Computed values

Task: estimate the r2SCAN+SOC result for a (1 1 0)-oriented surface of Sc3Zn2In in P4/mmm (11.7 Å thick).
Answer: E_vac − EF 4.0 eV

Task: estimate the r2SCAN result for a neutral v_Ti center in a sheet of Hf2TiSe6 (36-atom supercell).
Answer: E_vac − EF 6.3 eV

Q: What does PBEsol give for a (1 0 0)-oriented surface of Ca2Pd2Cu in Fdd2 (4.8 Å thick)?
A: The E_vac − EF is 3.3 eV.

Q: What does PBEsol give for a (10-10)-oriented surface of Zr2Ga in P63/mmc (4.2 Å thick)?
A: The E_vac − EF is 3.8 eV.

Q: What does optB88-vdW give for a (0001)-oriented surface of RuCu2Al6 in P-3m1 (10.2 Å thick)?
A: The E_vac − EF is 4.1 eV.

Q: What does r2SCAN+rVV10 give for a 2D sheet of Zr3NbS8 in R-3m (1-layer)?
A: The E_vac − EF is 5.5 eV.

Task: estimate the mBEEF result for a (1 0 0)-oriented surface of NpPd2Ge2 in I4/mmm (8.2 Å thick).
Answer: E_vac − EF 4.1 eV

Q: What does LDA give for the (110) surface of TaFe in Pm-3m (10.7 Å film)?
A: The E_vac − EF is 4.7 eV.

Task: estimate the PBEsol result for a (0 1 0)-oriented surface of YAsSe in Pnma (9.6 Å thick).
Answer: E_vac − EF 4.7 eV

Task: estimate the r2SCAN+D3(BJ)-ATM result for a (11-20)-oriented surface of V2CGe MAX phase (4.5 Å thick).
Answer: E_vac − EF 4.3 eV

Q: What does r2SCAN+rVV10 give for a (1 0 0)-oriented surface of V5Cr in Cmmm (6.2 Å thick)?
A: The E_vac − EF is 4.9 eV.

Q: What does HSE06 give for a (1 0 0)-oriented surface of Zr6AuAg in I4/mmm (9.0 Å thick)?
A: The E_vac − EF is 3.8 eV.